## Sc2Hf14Ga5C10Br (P-6m2, hexagonal)
r²SCAN results
net spin moment: 0.00 μ_B/atom

## InNbMoO7 (0001) (P-3, trigonal)
band alignment in G0W0 (on r2SCAN's bands) results
G0W0 ionization potential: 10.63 eV
G0W0 electron affinity of the most stable surface: 6.70 eV